DFT results

compound	space group	functional	result
tetragonal La2MgCBi	P4/mmm	r2SCAN+rVV10	electrons per atom (filled shells, La 5d) 2.1; electrons per atom (filled shells, La 4f) 0.2; band centre from the Fermi level (filled shells, La 4f) -1.74 eV; electrons per atom (filled shells, C 2p) 3.5; band centre from the Fermi level (filled shells, C 2p) -2.25 eV; electrons per atom (filled shells, Bi 6s) 1.6
monoclinic rubidium zinc iron oxide Rb6ZnFeO5	Cm	r2SCAN+U	electron mass (at 8° from [10−1]) 0.62 m_e; electron mass (across that direction) 0.48 m_e